First-principles data

Within PBEsol, a single Ag adatom at an A step (with a square microfacet) of Au(111) (remark: the same calculation in r2SCAN+rVV10 missed its lab check on barriers) is found to have an energy barrier for adatom hops across the upper terrace of 0.110 eV, a hop barrier for an adatom attached at the step's foot, moving along the step of 0.419 eV, a step-descent barrier by hopping, from the upper step edge of 0.341 eV, an Ehrlich–Schwoebel barrier for hopping (step-descent saddle energy minus terrace saddle energy) of 0.173 eV, a push-out barrier for step descent, from the upper edge of 0.354 eV and an additional step-edge barrier for exchange descent, taken as descent saddle energy minus terrace saddle energy of 0.186 eV. Within PBEsol, a single Co adatom at an A step (with a square microfacet) of Ru(0001) (remark: the same calculation in r2SCAN+rVV10 missed its lab check on barriers) is found to have an energy barrier for adatom hops across the upper terrace of 0.362 eV, a hop barrier for an adatom attached at the step's foot, moving along the step of 0.925 eV, a step-descent barrier by hopping, from the upper step edge of 0.738 eV, an Ehrlich–Schwoebel barrier for hopping (step-descent saddle energy minus terrace saddle energy) of 0.543 eV, a push-out barrier for step descent, from the upper edge of 0.717 eV and an additional step-edge barrier for exchange descent, taken as descent saddle energy minus terrace saddle energy of 0.521 eV.